Relaxed structures from a DFT study of a Si dangling bond (backed by three Si) near the interface of HfO2 on Si(001)

They can include metastable forms and reference structures, such as a clean host or a free molecule. Learned potentials proposed many of the starting structures, and made any amorphous part.

A reaction's end (H6Hf39O91Si104), relaxed in HSE06:
240
Lattice="10.8885 0 0 0 10.8885 0 -0.3885 -0.5417 31.6355" pbc="T T T"
O 1.346 9.371 0.184
O 1.192 4.152 0.307
Si 7.644 8.401 0.406
Si 0.17 10.493 0.409
Si 5.376 10.727 0.45
Si 2.406 3.082 0.567
Si 5.841 4.98 0.741
Si 10.872 5.198 0.661
Si 2.401 8.238 0.713
Si 7.454 3.193 0.773
Si 1.235 1.327 1.694
Si 9.335 9.495 1.705
Si 6.542 1.351 1.869
Si 9.311 4.046 1.946
Si 3.981 4.12 1.939
Si 6.699 6.811 1.907
Si 3.936 9.522 1.896
Si 1.141 6.761 1.977
Si 8.024 -0.003 3.122
Si 2.555 0.035 3.186
Si 10.732 2.62 3.157
Si 5.288 8.142 3.237
Si 10.631 8.168 3.207
Si 5.221 2.675 3.294
Si 2.592 5.461 3.277
Si 8.055 5.492 3.305
Si 9.36 1.323 4.549
Si 1.198 4.035 4.534
Si 1.159 9.54 4.52
Si 6.672 9.534 4.532
Si 3.876 1.336 4.636
Si 6.631 4.083 4.575
Si 3.915 6.825 4.626
Si 9.386 6.825 4.662
Si 5.296 -0.023 5.918
Si 10.704 -0.019 5.922
Si 8.007 2.709 5.904
Si 5.272 5.435 5.949
Si 10.764 5.42 5.927
Si 2.52 8.191 5.916
Si 7.991 8.19 5.947
Si 2.529 2.717 5.956
Si 1.164 1.351 7.283
Si 6.643 1.353 7.282
Si 3.906 4.077 7.309
Si 9.37 4.073 7.26
Si 1.208 6.798 7.3
Si 6.634 6.816 7.283
Si 3.909 9.524 7.266
Si 9.353 9.528 7.312
Si 2.554 0.004 8.611
Si 5.281 2.71 8.649
Si 10.71 2.721 8.634
Si 8.016 5.45 8.601
Si 5.249 8.155 8.627
Si 10.715 8.154 8.649
Si 7.991 0 8.666
Si 2.562 5.446 8.676
Si 3.889 1.352 9.997
Si 9.361 1.378 10.005
Si 1.179 4.069 10.008
Si 6.662 4.106 9.964
Si 3.941 6.799 10.03
Si 9.357 6.781 10.002
Si 1.213 9.53 9.972
Si 6.589 9.517 9.993
Si -0.127 0.024 11.321
Si 8.018 2.778 11.337
Si 7.934 8.115 11.317
Si 2.561 8.177 11.341
Si 5.225 -0.012 11.361
Si 2.545 2.718 11.371
Si 5.315 5.42 11.369
Si 10.721 5.428 11.375
Si 9.328 9.526 12.535
Si 6.576 1.454 12.609
Si 3.936 4.066 12.716
Si 1.239 6.788 12.687
Si 1.197 1.373 12.765
Si 9.367 4.095 12.778
Si 6.644 6.756 12.783
Si 3.873 9.512 12.762
Si 7.99 0.076 13.785
Si 10.64 8.144 13.872
Si 5.258 2.709 14.117
Si -0.115 2.776 14.148
Si 2.648 5.459 14.083
Si 5.226 8.109 14.091
Si 2.534 0.01 14.151
Si 8.015 5.407 14.202
Si 6.674 9.614 15.106
Si 9.25 1.366 15.266
Si 1.052 9.442 15.282
Si 9.505 6.798 15.418
Si 1.331 4.131 15.507
Si 3.96 1.304 15.557
Si 6.594 4.044 15.567
Si 3.968 6.759 15.61
Si 8.096 8.371 16.392
Si 10.295 -0.263 16.519
Si 2.06 7.762 16.555
Si 5.568 -0.016 16.736
Si 7.679 2.317 16.742
Si 0.416 5.92 16.736
Si 2.914 2.972 16.876
Si 5.16 5.205 17.085
O 9.087 9.581 17.149
O 6.641 1.131 17.269
O 6.984 7.662 17.295
O 4.034 4.034 17.527
H -0.135 8.034 17.843
H 8.373 2.854 17.937
O 2.394 8.722 17.898
O 10.621 0.381 18.001
O 5.082 9.895 17.971
O 0.045 5.414 18.225
O 2.343 2.329 18.266
H 1.623 9.19 18.266
O 5.773 5.732 18.509
H -0.169 7.955 18.587
Hf 6.016 7.969 19.034
Hf 9.224 10.236 19.306
O 7.757 8.938 19.414
Hf 0.995 1.408 19.461
O 3.997 7.799 19.629
Hf 3.667 9.903 19.645
O 1.627 10.316 19.607
O 10.562 2.828 19.769
O 8.064 0.869 19.875
O 4.304 1.009 19.93
O 8.605 6.134 19.853
O 5.963 2.976 20.041
Hf 10.128 4.844 19.956
Hf 3.943 3.13 20.231
O 10.104 8.768 20.365
O 2.493 4.536 20.507
Hf 6.836 4.931 20.453
O 8.509 3.762 20.647
O 5.482 9.689 20.594
O 6.543 7.088 20.749
O 10.467 0.389 20.774
Hf 6.218 0.852 20.768
O 2.087 1.969 21.064
O 4.827 5.025 21.065
Hf 3.352 6.581 21.157
Hf 8.383 7.835 21.193
Hf 9.195 1.995 21.38
O 0.344 5.263 21.543
Hf 0.857 9.574 21.507
O 1.519 7.633 21.582
O 2.958 10.034 21.607
O 7.612 9.862 21.895
O 7.302 1.896 22.181
O 4.063 2.842 22.252
Hf 1.657 3.796 22.293
O 9.148 6.347 22.435
O 4.43 7.627 22.36
O 6.911 4.922 22.503
O 5.238 0.426 22.638
O -0.232 2.807 22.556
Hf 3.192 0.828 22.729
Hf 5.692 9.085 22.756
O 3.047 5.401 22.948
O 10.201 8.732 22.901
Hf 0.167 6.756 23.012
Hf 5.03 4.504 23.234
O 1.099 -0.241 23.259
O 7.419 7.946 23.258
O 9.23 0.748 23.406
O 2.039 2.238 23.667
Hf 8.613 9.741 23.729
Hf 7.844 5.991 24.029
Hf 0.213 1.472 24.09
Hf 6.776 1.469 24.096
O 0.873 5.033 24.066
O 6.003 3.231 24.414
O 1.649 7.712 24.356
O 6.671 10.34 24.437
O 3.315 -0.284 24.487
O 5.745 5.968 24.527
O 4.985 8.566 24.767
O 9.944 6.634 24.854
Hf 2.628 5.974 24.956
O 3.681 4.225 25.103
O 8.56 4.404 25.226
Hf 1.67 9.564 25.273
O 0.262 2.845 25.547
O 5.123 1.32 25.59
O 8.862 9.594 25.716
O 0.739 0.389 25.79
O 7.987 1.494 25.77
Hf 10.526 4.789 25.779
O 7.664 7.024 25.854
Hf 4.801 10.254 25.892
Hf 5.69 7.234 26.11
Hf 4.389 2.976 26.418
O 3.67 6.812 26.498
O 1.426 5.642 26.553
Hf 9.424 7.757 26.577
O 0.356 8.704 26.735
O 3.069 9.477 26.785
Hf 7.811 3.269 26.856
O 5.949 4.155 26.916
O 6.237 9.174 27.059
Hf 8.03 -0.151 27.321
Hf 0.497 1.81 27.364
O 2.524 2.677 27.358
O 9.791 3.37 27.362
O 9.913 5.976 27.519
O 4.517 0.302 27.945
O 9.842 0.478 27.867
O 7.124 1.682 28.034
Hf 2.345 6.64 28.124
O 6.124 6.712 28.131
O 8.922 8.886 28.222
O 1.451 0.202 28.553
O 7.84 4.308 28.745
O 3.688 5.264 28.692
Hf -0.054 9.709 28.699
O 4.747 2.927 28.787
Hf 3.138 9.914 28.797
Hf 5.866 4.864 28.896
Hf 10.1 4.608 29.028
O 1.661 8.443 28.992
O 0.543 2.961 29.093
O 6.955 -0.464 29.19
Hf 2.515 3.602 29.173
O 1.217 5.344 29.19
Hf 6.375 8.466 29.185
Hf 5.657 1.143 29.282
O 4.4 8.449 29.269
O 7.494 7.376 30.519
O 10.231 10.242 30.526
O 4.463 -0.015 30.67
O 2.772 2.433 30.771
O 5.388 4.847 30.816
H 7.282 2.312 30.932
O 9.787 5.11 30.92
H 2.666 7.019 31.197
O 6.101 9.037 31.619
